DFT results

* GaAl2N2P (space group P3m1), (11-20) surface, film 10.0 angstroms in thickness: PET-OMAD-S (machine-learned potential) γ_surf 0.81 J/m2
* RbK2TeH (space group P4/mmm), Bi substituting for Te, 1 in 8: GGA-PBEsol M_tot per cell 1 μ_B, maximum site-projected spin moment 0.601 μ_B
* CaCu2O3 (space group Pmmn), Cl_O defect (4-fold site), site fraction 1/24: LDA density of states within about 0.4 eV of the Fermi energy 0.264 states/eV per atom
* TiS2 (space group I4_1/amd), Mn_Ti defect, site fraction 1/8: GGA-PBEsol M_tot per cell 2.942 μ_B, maximum site-projected spin moment 2.613 μ_B